Calculated properties

[harmonic transition-state theory on r²SCAN+rVV10//rev-vdW-DF2] Langmuir–Hinshelwood reaction O* + H2O* → 2 OH* on Rh(100) (remark: the same calculation in rev-vdW-DF2 missed its lab check on barriers; the saddle is mainly another motion than the bond's breaking): log10 k_fwd (s⁻¹ per site, unit coverages) at 200 °C = 11.3, log10 k_fwd (s⁻¹ per site, unit coverages) at 300 °C = 11.2, log10 k_fwd (s⁻¹ per site, unit coverages) at 400 °C = 11.0